| Formula | Space group | Case | Theory | Remark | Result |
|---|---|---|---|---|---|
| NiCoGeSi | Pmc21 | - | DFT-PBE | - | mean density of states in a window of roughly ±0.2 eV centred on E_F 0.367 states/eV per atom |
| hcp Co | P63/mmc | (0001) surface, 15.9 Å film | DFT-PBE | - | mean density of states in a window of roughly ±0.2 eV centred on E_F 0.860 states/eV per atom; spin polarization near E_F -64.98 %; largest local spin magnetic moment μ_spin 1.699 μ_B |
| epsilon-SnAg3(001) | Pmmn | 15.8 Å thick film | DFT-PBE | - | mean density of states in a window of roughly ±0.2 eV centred on E_F 0.299 states/eV per atom |
| RhLaGe3(100) | I4mm | 4.4 Å thick film | DFT-r2SCAN | - | mean density of states in a window of roughly ±0.2 eV centred on E_F 0.637 states/eV per atom |
| FeCl2 | R-3m | sheet, 4 layers | DFT (LDA) | - | mean density of states in a window of roughly ±0.2 eV centred on E_F 0.934 states/eV per atom; spin polarization near E_F -100 %; largest local spin magnetic moment μ_spin 3.375 μ_B |
| CoSi2 | - | (110) film, about 11 Å thick, with Pt for the outermost Si | WC | - | mean density of states in a window of roughly ±0.2 eV centred on E_F 0.636 states/eV per atom |
| Nb2PdS6 | C2/m | free-standing 2D crystal, 2L | DFT (LDA) | - | mean density of states in a window of roughly ±0.2 eV centred on E_F 0.170 states/eV per atom |
| L21-AlNi2Ti(110) | - | 8.3 Å thick film | DFT-PBE | - | mean density of states in a window of roughly ±0.2 eV centred on E_F 0.740 states/eV per atom |
| ZrCo2Si2(100) | I4/mmm | 7.4 Å thick film | vdW-DF-cx | - | mean density of states in a window of roughly ±0.2 eV centred on E_F 0.991 states/eV per atom |
| MnNaP(100) | P4/nmm | 3.8 Å thick film | DFT-PBE | - | mean density of states in a window of roughly ±0.2 eV centred on E_F 0.640 states/eV per atom; spin polarization near E_F -64.81 %; largest local spin magnetic moment μ_spin 2.608 μ_B |
| rock-salt InAs | - | - | LDA (VWN) | - | mean density of states in a window of roughly ±0.2 eV centred on E_F 0.608 states/eV per atom; Fermi velocity averaged over the Fermi surface 8.235 10⁵ m/s |
| CoFeTe2(100) | Imm2 | 3.9 Å thick film | RPBE | doubtful | mean density of states in a window of roughly ±0.2 eV centred on E_F 0.968 states/eV per atom; spin polarization near E_F -10.35 %; largest local spin magnetic moment μ_spin 2.434 μ_B |
| HfZr | P-6m2 | (11-20) surface, 6.3 Å film | DFT-PBE | doubtful | mean density of states in a window of roughly ±0.2 eV centred on E_F 1.064 states/eV per atom |
| Ti3NbCN3 | R3m | (11-20) surface, 7.6 Å film | DFT-r2SCAN | - | mean density of states in a window of roughly ±0.2 eV centred on E_F 0.464 states/eV per atom |
| PbZnPdRu(110) | P4mm | 9.1 Å thick film | DFT-PBEsol | - | mean density of states in a window of roughly ±0.2 eV centred on E_F 0.571 states/eV per atom |
| Zr2CN(110) | P4/mmm | 9.2 Å thick film | r²SCAN+SOC | - | mean density of states in a window of roughly ±0.2 eV centred on E_F 0.185 states/eV per atom |